{"formula": "ordered V6Mo0.5W0.5", "sg": "P-1", "xc": "DFT-LDA", "remark": "doubtful: it includes the strain energy of another functional's geometry", "ΔE_mix vs. C2/m V6Mo and C2/m V6W [meV/atom]": 0.028}